{"formula": "amorphous In-Ga-Zn-O (In:Ga:Zn = 2:1:3)", "case": "Zn atom (bonded to 5 O at 1.99 to 2.49 Å), defect-free, melt-quenched sample 1", "xc": "HSE06 on r2SCAN geometries", "remark": "such values missed their lab check; a learned potential made the glass", "⁶⁷Zn quadrupolar coupling constant C_Q [MHz]": -20.9}
{"formula": "one Xe atom on free-standing monolayer h-BN with a six-atom hole (one ring) whose 6 rim atoms each carry one H", "xc": "HSE06-D3(BJ) on r2SCAN+rVV10 geometries", "remark": "r2SCAN+rVV10 missed its lab check on the few such cases measured", "adsorption energy E_ads in the physisorbed state (negative when bound) [eV]": -0.193}
{"formula": "wurtzite GaN", "sg": "P63mc", "case": "Hg on Ga's site, charge -1, no free-carrier scattering, 1e20 defects/cm³, averaged over directions", "xc": "HSE06 (partly with r2SCAN force constants) + T-matrix and Boltzmann transport", "remark": "the same calculation in r2SCAN missed its lab check on dopants that give free carriers; the defect's scattering is probably a little low; from a small supercell, whose images affect the defect strongly", "phonon heat conductivity at a temperature of 200 K [W m-1 K-1]": 125, "phonon heat conductivity at a temperature of 400 K [W m-1 K-1]": 76.9, "phonon heat conductivity at a temperature of 600 K [W m-1 K-1]": 57.2}
{"formula": "4H-carborundum", "sg": "P6_3mc, hexagonal", "case": "In atom occupying a Si lattice site (InSi), Si_h site, net magnetic moment 1 μB when the charge is 0 and 0 μB when it is -1", "xc": "HSE06", "remark": "such barriers missed their lab check, and real ones can be far lower", "Marcus barrier height for hole trapping at the defect with charge -1 [eV]": 0.01}
{"formula": "monoclinic (P21/c) Hf0.5Zr0.5O2 with Ca on 3.12% of the cation sites and compensating vacancies on 1.56% of the O sites", "case": "clamped to the polar phase's (111) plane at +1% biaxial strain, in its own lowest orientation, one quasi-random Zr16Hf15CaO63 cell", "xc": "HSE06 on r2SCAN+rVV10 geometries", "remark": "not checked against measurements", "highest occupied electronic level measured from that of the polar Pca2_1 film, with energies lined up at the anions [eV]": -0.13, "CBM relative to the polar Pca21 film's CBM, anion-aligned [eV]": -0.10}
{"formula": "rearranged fluorinated monoclinic HfO2(-111) with surface F, after 2-for-1 replacement of oxygen by fluorine (3.1 O replaced per nm²)", "case": "A = 1.31 nm² per surface cell", "xc": "r2SCAN+rVV10", "remark": "a rebuilt layer, which a real surface needn't reach", "pre-modification mean Bader charge, lifted surface Hf bonded to 2 added F [e]": 2.77, "average Bader charge after modification on lifted surface Hf bonded to 2 added F [e]": 2.87}
{"formula": "one gold atom on a free-standing, defect-free graphene sheet", "xc": "HSE06+rVV10 on r2SCAN+rVV10 geometries", "remark": "the same calculation in r2SCAN+rVV10 missed its lab check", "E_ads at the most favorable site, referenced to the isolated atom, positive for binding [eV]": 0.31, "transition-state energy relative to the isolated atom, for passage through the sheet [eV]": 10.85}
{"formula": "Si–O bond cleavage in SiF3-OSiH3 (a cluster model of SiO2) by OH⁻ in aqueous solution", "case": "microsolvated by 3 extra waters, 1 mol/L etchant, associative route", "xc": "r2SCAN-D4/SMD//B3LYP-D4", "remark": "this method missed its lab check", "Gibbs free energy of the fourth transition state (Si-O bond cleavage) relative to the separated reactants at 25 °C [kJ/mol]": -26.4, "product-complex free energy at 25 °C, referenced to the free reactants [kJ/mol]": -65.9}
{"formula": "the gas-phase dissociative electron attachment e⁻ + In(O2CH)3 → In(O2CH)2 + O2CH⁻", "xc": "B2GP-PLYP-D3(BJ)//ωB97X-D3(BJ)", "remark": "not checked against measurements", "thermodynamic threshold (T = 0 K) [eV]": 0.69}
{"formula": "the gas-phase reaction Cu(dmap)2 → CuH(dmap) + CH3N(CH3)CH2C(CH3)O", "case": "dmap: 1-dimethylamino-2-propoxide", "xc": "transition-state theory on ωB97M(2)//PBE0-D3(BJ) with Lindemann falloff", "remark": "the same calculation in ωB97M-V missed its lab check on main-group rates; the saddle lies below the separated products", "log10(k_uni/s⁻¹) at 300 °C, 100 Pa N2 buffer gas": -0.2}
{"formula": "amorphous-phase Al2O3, θ(F) = 7.2 nm⁻²", "case": "ligand transfer F* + SiCl4 → Cl* + SiFCl3, which hands Cl to a top Al atom (originally bonded to 2 O and 2 F), A = 1.11 nm² per surface cell", "xc": "r2SCAN+rVV10", "remark": "one patch of a glass that a learned potential made; the surface is metastable, as it has a lower form", "Bader charge of the reacting Al atom in the activated complex [e]": 2.60, "Bader charge of the reacting F atom in the activated complex [e]": -0.88, "Bader charge of the reacting Si atom in the activated complex [e]": 3.02, "Bader charge of the reacting Cl atom in the activated complex [e]": -0.77}
{"formula": "gas-phase reaction MoBr4 → MoBr3 + Br", "xc": "a collision-limit estimate on PBE0-D3(BJ)", "remark": "not checked against measurements", "log10 of an upper bound on the high-pressure rate constant in s⁻¹ at 200 °C": -13.5, "log10 of an upper bound on the high-pressure rate constant in s⁻¹ at 300 °C": -8.1, "log10 of an upper bound on the high-pressure rate constant in s⁻¹ at 400 °C": -4.3}
{"formula": "hydrogenated amorphous silicon carbonitride (a-SiCN:H, 39 at.% H, Si36N22C28H54 cell)", "case": "reaction Si-C + HF → Si-F + H-C of one molecule with one Si-C bond, reaction at one 1.89 Å bond selected for a low product state, where the attacked Si has 1 H, 1 N and 2 C ligands and the departing C binds 1 H and 3 Si at 90°, 110° and 146° to that bond", "xc": "transition-state theory on r2SCAN+rVV10", "remark": "not checked against measurements; the glass is a bond-switching model; no tunnelling or back reaction", "log10 of the pre-exponential factor in s⁻¹ at 900 °C, including the zero-point contribution": 12.2}
{"formula": "gas-phase ion-pair formation e⁻ + Sb(NMe2)2 → Sb(NMe2)⁺ + NMe2⁻ + e⁻", "xc": "CCSD(T)//ωB97X-D3(BJ)", "remark": "not checked against measurements", "thermodynamic threshold (T = 0 K) [eV]": 8.38}
{"formula": "adsorbed SiH2Cl2 on a hydroxylated wurtzite ZnO(10-10) slab with 3.0 terminal OH, 3.0 bridging OH and 3.0 H2O per square nanometre", "case": "coverage 0.75 per nm², reacted: split into SiOH3Cl (with OH from the surface, unbound) and Cl (on Zn), 1 Si-Cl bond opened", "xc": "ωB97M-V//r2SCAN+rVV10", "remark": "not checked against measurements; other products may be lower", "reactive adsorption energy from the gas (negative if exothermic) [eV]": -1.65}
{"formula": "3-layer stack of α-In2Se3 (fourfold side down) in AbBcA CbBaC AbBcA stacking", "case": "anion positions in capital letters, lowest atomic plane first", "xc": "rev-vdW-DF2", "remark": "not checked against measurements; rough, as the gap is nearly or fully closed", "interlayer binding energy per van der Waals gap [meV/Å²]": 17.67, "Δφ (electrostatic potential in vacuum, above minus below) [mV]": -2321.2, "out-of-plane 2D polarisation (positive upwards) [pC/m]": -20.552}
{"formula": "ZrSiO4 with an amorphous structure", "case": "reaction Si-O + H2O → Si-OH + H-O of one molecule with one Si-O bond, at one 1.67 Å bond picked for a low transition state, with the attacked Si bonded to 4 O, and the leaving O to 1 Si and 2 Zr at angles of 98° and 105° to the bond, before the molecule comes", "xc": "r2SCAN+rVV10", "remark": "a learned potential made the glass", "Bader charge on Si at the site of attack [e]": 3.22, "q_Bader(leaving O) [e]": -1.48}
{"formula": "sodium and aluminum co-doped ZnO, rocksalt phase, at 16.7% and 16.7% of the cation sites, respectively", "case": "zero pressure, one Zn32Na8Al8O48 SQS", "xc": "PBEsol", "remark": "the same calculation in r2SCAN+rVV10 missed its lab check", "E − Ewz [meV per formula unit]": 58.9}
{"formula": "single Cu adatom on Cu(100) with 25% of the surface-layer atoms replaced by Ta", "xc": "transition-state theory on r2SCAN+rVV10", "remark": "not checked against measurements; a lower route may have been missed; the adatom is partly embedded, or the surface buckles under it; the added element's arrangement is assumed", "per-path rate constant for hopping in the lowest-barrier direction at 25 °C [s⁻¹]": 110, "per-path rate constant for hopping in the lowest-barrier direction at 100 °C [s⁻¹]": 14000, "per-path rate constant for hopping in the lowest-barrier direction at 250 °C [s⁻¹]": 3.9e+06, "per-path rate constant for hopping in the lowest-barrier direction at 400 °C [s⁻¹]": 8.6e+07}
{"formula": "zircon-type hafnium(IV) silicate", "case": "oxygen–hafnium divacancy (VO–VHf), charge -3, spin 1/2, about Cs symmetry, nucleus: O with 1 Si at 1.58 Å and 1 Hf at 1.97 Å, 3.5 Å from the atom with the most spin, mean of 2 alike", "xc": "r2SCAN on HSE06 geometries", "¹⁷O quadrupole coupling constant [MHz]": -3.49, "Voronoi spin population of the atom [electrons]": 0.015}
{"formula": "gaseous GeH3(NEtMe)", "case": "name: (ethylmethylamino)germane", "xc": "ωB97M-V//ωB97X-D3(BJ)", "N 2p character of the vertically ionized orbital [%]": 70, "H 1s character of the vertically ionized orbital [%]": 21, "C 2p character of the vertically ionized orbital [%]": 5, "√⟨r²⟩ of the orbital emptied upon vertical ionization [Å]": 1.6}
{"formula": "AlCl4 adsorbed on the Al/Co-terminated CoAl(110) surface", "xc": "rev-vdW-DF2", "remark": "a bond is so stretched that an adsorbate may be little more than its pieces; some starts fell apart, so it may be short-lived", "net atoms-in-molecules (AIM) charge of the adsorbate [e]": -0.95, "ΔΦ (after minus before adsorption) at one adsorbate per 0.91 nm² [eV]": 0.52, "top harmonic vibrational frequency of the adsorbed species [cm-1]": 506}
{"formula": "neutral S atom interacting with a neutral Sn atom in vacuum", "case": "in the lowest electronic state located", "xc": "scalar-relativistic r2SCAN", "E(next) − E(lowest) for the electron configurations found at R = 0.4 Å [eV]": 0.92, "E(next) − E(lowest) for the electron configurations found at R = 0.45 Å [eV]": 0.03, "E(next) − E(lowest) for the electron configurations found at R = 0.5 Å [eV]": 0.04, "E(next) − E(lowest) for the electron configurations found at R = 0.6 Å [eV]": 0.23}
{"formula": "rutile TiO2 with 1 Ge for Ti in 8 formula units", "case": "(101) film clamped to the lattice of SnO2, space group P1, the ideal rutile cell's axes, single domain at 0 K and fixed strain", "xc": "r2SCAN+rVV10 with PBEsol's Born charges and ε∞", "remark": "this method missed its lab check; the cell is polar, so this may be a frozen ferroelectric's response; r2SCAN+rVV10 missed a lab check of how strain shifts anatase's soft mode; undoped rutile TiO2 comes out much too soft", "field-induced polarization perpendicular to the film at 1 MV/cm, for the softer field polarity [μC cm⁻²]": 6.39, "out-of-plane energy storage density at 1 MV/cm (softer polarity) [J/cm³]": 3.25}